SevenNet-l3i5 (machine-learned potential) run on VZrCN [I41md] finished: formation energy = -0.88 eV/atom
HSE06 run on SrFe2C2 [I4/mmm] finished: formation energy = 0.49 eV/atom
PBEsol run on MgCdS2 [I41/amd] finished: formation energy = -1.01 eV/atom
PBEsol run on Cd2Mg5Te7 [R3m] finished: formation energy = -0.70 eV/atom
HSE06 run on MgZr3 [Pmmn] (remark: doubtful: it includes the strain energy of another functional's geometry) finished: formation energy = 0.07 eV/atom
PBEsol run on BaZrCu [P4/nmm] finished: formation energy = 0.12 eV/atom
r2SCAN run on LaScSi [I4/mmm] finished: formation energy = -0.69 eV/atom
PET-OMAD-S (machine-learned potential) run on LuScIn2N4 [P2/m] finished: formation energy = -0.84 eV/atom
vdW-DF2 run on TaW4Ru [Cmm2] finished: formation energy = 0.01 eV/atom
r²SCAN+rVV10 run on BaCoSO [P21/m] (remark: doubtful: it includes the strain energy of another functional's geometry) finished: formation energy = -1.89 eV/atom
MACE-MPA-0 (machine-learned potential) run on Hf4Au4In3Ga [P-43m] finished: formation energy = -0.34 eV/atom
HSE06 run on MgLu3Y2 [P4/mmm] finished: formation energy = 0.00 eV/atom
r2SCAN run on Au3Li [P4/mmm] finished: formation energy = -0.27 eV/atom
PBEsol run on Ag5In [P-62m] finished: formation energy = -0.05 eV/atom
PBEsol run on In4NAs3 [Cm] finished: formation energy = -0.04 eV/atom
LDA run on TiMoAlN [P-6m2] finished: formation energy = -0.96 eV/atom
PBEsol run on RbLiZnTe2 [P3m1] finished: formation energy = -0.79 eV/atom
PBEsol run on Hg5S2Se2Te [R3m] finished: formation energy = -0.17 eV/atom
PET-MAD-S 1.6 (machine-learned potential) run on MgZn3S4 [P-4m2] finished: formation energy = -1.18 eV/atom
vdW-DF-C09 run on LaGa2AlSb4 [C2/m] finished: formation energy = -0.21 eV/atom
r2SCAN run on Sn3GeSi [R3m] finished: formation energy = 0.10 eV/atom
PBEsol run on ScZn2 [P6/mmm] finished: formation energy = -0.38 eV/atom
r2SCAN run on LaScNi2 [Amm2] finished: formation energy = -0.31 eV/atom
vdW-DF-cx run on CuScCl4 [I-4] finished: formation energy = -1.69 eV/atom